Within PET-MAD-S 1.6 (machine-learned potential), B2 RhAl in Pm3̄m, no. 221 (under 2.5 GPa pressure) is found to have a volume of 13.1 A^3/atom.